* Si3CSn2 (#44): DFT (r2SCAN) volume 20.6 A^3/atom
* zirconium(IV) selenide (#11): DFT (PBEsol) cell length a 5.340 angstrom, b-axis lattice constant 3.879 angstrom, cell length c 6.856 angstrom, theoretical density 6.130 g cm⁻³, average nearest-neighbour interatomic distance 2.684 angstrom, mean Zr–neighbor distance (7 nearest neighbors) 2.746 angstrom [observed: ZrSe2 (hexagonal, P-3m1): density = 5.48 g/cm³]
* cadmium orthostannate (#12): DFT (r2SCAN) smallest separation between any tin atom and another atom 2.016 angstrom
* C2S (#11): DFT (PBEsol) formation energy from the elements -3.11 eV atom⁻¹ [observed: Ca2SiO4 (β, P21/c): formation enthalpy = -551.5 kcal/mol (298 K)]